| crystal | case | functional | remark | NQCC C_Q for ¹⁷O [MHz] |
|---|---|---|---|---|
| amorphous InGaZnO4 quenched at 270 K/ps | O atom (bonded to 1 In, 2 Ga and 1 Zn at 1.87 to 2.32 Å), defect-free, quenched sample 6 | LAK on r2SCAN geometries | such values missed their lab check; a learned potential made the glass | -3.37 |